Computed values

With r2SCAN, we obtain for Cu2CdSiTe4 (Pc) a calculated density of 5.76 g/cm^3 and a cohesive energy Ec of 3.04 eV/atom. When Cu2CdSiTe4 (tetragonal, I-42m) is measured, the density is 5.8811 g/cm³ (calculated from X-ray cell).
With HSE06, we obtain for Ba16 Hf8 S35 (P1) a calculated lowest direct bandgap of 1.09 eV.